Computed values

Calculations on a (1 1 0)-oriented C11b tungsten disilicide surface with r2SCAN yield a surface energy σ of 2.44 J m⁻².
With HSE06, we obtain for Na2Ca3Al2F14 in I2_13 a calculated smallest direct gap of 9.65 eV.
With r2SCAN+DMFT at 600 K with a fixed double counting, paramagnetic, we obtain for ZrTa2C3 in P-3m1 (double counting: fixed, bands: r2scan, kelvin: 600) a charge gap of the paramagnetic DMFT solution of 0.0 eV, an effective mass enhancement from dynamical mean-field theory of 1.03, a DMFT long-time local moment along one axis in the paramagnetic state, maximum over sites of 0.00 Bohr magnetons and a maximum DMFT instantaneous local moment √⟨m_z²⟩ of 1.60 Bohr magnetons.
Calculations on forsterite (magnesium orthosilicate) in Pnma with r2SCAN+rVV10 yield a bulk elastic modulus of 135 GPa. In experiments on it, the bulk modulus is 129.5 GPa (forsterite).
Calculations on BaSn3S4 in Pm with AFQMC on cohesion (with the RPA's size correction) yield an AFQMC cohesive energy of 4.01 eV per atom and a correlation share of E_coh of 45 %.
Calculations on Ba2CaSi4P6 in P21/m (no spin) with r2SCAN yield a bulk elastic modulus of 53 GPa.
Calculations on PtGeSe in Pca2_1 with AMSET (on r2SCAN's bands) yield an electron mobility (μe) of the cell's absorber of 869.9 cm²/(V s) and a hole mobility in the cell of 349.2 cm²/(V s).
Calculations on MnAl5 in P-62m with r2SCAN yield a shear modulus μ of 57 GPa and an elastic modulus of 138 GPa.
With r2SCAN, we obtain for MnPd2 in Pnma a formation energy per atom of -0.45 eV per atom.
With r2SCAN, we obtain for a (1 1 0)-oriented surface of lithiowodginite (LiTa3O8) a surface energy σ of 1.01 J m⁻².
With r2SCAN+rVV10, we obtain for Hg3Ga2Se6 in R3 a shear modulus μ of 14 GPa and an elastic modulus of 38 GPa.
With r2SCAN0, we obtain for ScGeTe4 in C2/m a volume per atom of 37.7 Å³/atom.
Calculations on the (30-32) surface of ZrTa2B6 in P6/mmm with r2SCAN yield a work function Φ of 4.02 eV.
Calculations on MnGe2 in I4/mcm with r2SCAN yield a shear modulus μ of 67 GPa and an elastic modulus of 160 GPa.
With r2SCAN, we obtain for La6CoIn2 in C2/m a magnetic moment per atom of 0.00 μB per atom.
With r2SCAN+DMFT at 600 K with a fixed double counting, paramagnetic, we obtain for CrMnSi2 in P2_1 a charge gap of the paramagnetic DMFT solution of 0.0 eV, a maximum DMFT instantaneous local moment √⟨m_z²⟩ of 2.00 Bohr magnetons and a DMFT long-time local moment along one axis in the paramagnetic state, maximum over sites of 0.64 Bohr magnetons.
Calculations on LiIrF5 in C2/c with HSE06 yield a calculated smallest direct gap of 2.31 eV.
Calculations on orthorhombic arsenic pentoxide with HSE06 yield a calculated smallest direct gap of 3.75 eV.
With r2SCAN, we obtain for CuAlSeS in Cc a formation energy per atom of -0.86 eV per atom.
With r2SCAN, we obtain for RhAu8 in I4/mmm a volume per atom of 17.1 Å³/atom.
With r2SCAN+rVV10, we obtain for Li4P2O8·4H2O in P2_1/c a magnetic moment per atom of 0.00 μB per atom.
Calculations on BiInTe in P-3m1 with r2SCAN+rVV10 yield a magnetic moment per atom of 0.00 μB per atom.
Calculations on V2Si2O7 in P-1 with r2SCAN yield a magnetic moment per atom of 0.00 μB per atom.
With r2SCAN, we obtain for Fe3Pd4 in C2/m a shear modulus μ of 50 GPa and an elastic modulus of 138 GPa.